First-principles data

surface reaction CH3OH(ads) → CH2OH(ads) + H(ads) on ScSi(010) with mixed Sc/Si termination (c < a < b) | RPBE//rev-vdW-DF2 (remark: not checked against measurements) | reaction energy with each species adsorbed separately 0.10 eV